Calculated properties

crystal & space group & system & method & surface energy [J/m²] \\
\hline
Ta$_{11}$Ru (001) surface & Immm & thickness t = 13.7 Å & r2SCAN & 2.74 \\